Computed values

Q: What does vdW-DF3-opt2 give for Cd8OS7 [P3m1] (remark: doubtful: it includes the strain energy of another functional's geometry)?
A: The excess enthalpy over a mechanical mixture of P63mc CdS and P63mc CdO is 18.91 meV per atom.